Within DFT-r2SCAN, a Ce substitutional on In (Ce_In) in rhombohedral GaInO4Zn in R3m, No. 160 is found to have a nearest-neighbour Ce–O distance, charge state +1 of 2.27 Å and an off-center displacement of Ce (charge state +1) of 0.08 Å. A Ce substitutional on Si (Ce_Si) in alpha-quartz O2Si in P3221, No. 154 was studied in DFT-r2SCAN, where its nearest-neighbour Ce–O distance, charge state +2 equals 1.99 Å, its off-center displacement of Ce (charge state +2) equals 1.54 Å, its nearest-neighbour Ce–O distance, charge state +1 equals 2.00 Å, its off-center displacement of Ce (charge state +1) equals 1.30 Å, its nearest-neighbour Ce–O distance, charge state 0 equals 2.07 Å and its off-center displacement of Ce (charge state 0) equals 0.29 Å. Within DFT-r2SCAN, a Ce substitutional on Zr (Ce_Zr) in monoclinic O2Zr in P21/c, No. 14 is found to have a nearest-neighbour Ce–O distance, charge state +2 of 2.13 Å, an off-center displacement of Ce (charge state +2) of 0.19 Å, a nearest-neighbour Ce–O distance, charge state -1 of 2.22 Å and an off-center displacement of Ce (charge state -1) of 0.07 Å. A Ce substitutional on Zn (Ce_Zn) in zincite (OZn) was studied in DFT-r2SCAN, where its nearest-neighbour Ce–O distance, charge state +2 equals 2.12 Å, its off-center displacement of Ce (charge state +2) equals 0.15 Å, its nearest-neighbour Ce–O distance, charge state +1 equals 2.19 Å and its off-center displacement of Ce (charge state +1) equals 0.09 Å.